Computed values

When a (010) slab of Ge1 Mg1 O6 Sc2 (No. 14) (5.3 Å thick) is calculated with r2SCAN, the average nearest-neighbor distance ⟨dNN⟩ is 1.886 angstrom, the distance between the top and bottom atomic planes of the slab is 4.893 angstrom and the minimum interatomic distance is 1.772 angstrom.
When Ba1 La1 O6 P1 Pb1 (No. 216) is calculated with RPBE, the volume per atom is 14 Å³ per atom.
When Al3 As1 Ga3 P2 Sb3 (No. 157) is calculated with PET-MAD-S 1.6+D3(BJ) (machine-learned potential), the speed of sound (longitudinal, polycrystalline) is 5.019 km/s, the aggregate shear-wave velocity VS is 2.815 km/s and the Debye temperature ΘD from the average sound velocity is 320.9 K.
When Co3 Ir1 Rh2 (No. 1) is calculated with r2SCAN+rVV10, the calculated E_gap is 0.0 eV.
We ran PBE on a (010) slab of Al2 As2 Ga1 Sb1 (No. 8) (6.3 Å thick) and found that its surface formation energy is 0.6 J/m2.
When P substituting for Se (next to 1 Mo and 2 W) in TaW2MoSe8 (Pmm2) (1 in 16) is calculated with PBE+D3(BJ) (remark: doubtful), the density of states N(E) averaged over approximately EF ± 0.4 eV is 0.361 states/eV per atom.
When Ag3 H2 K1 N2 (No. 160) is calculated with PBE, the volume per atom is 15 Å³ per atom.
We ran WC on the (11-20) surface of Ga2AlNP2 (P3m1) (7.3 Å film) (remark: doubtful: it includes the strain energy of another functional's geometry) and found that its surface formation energy is 0.6 J/m2.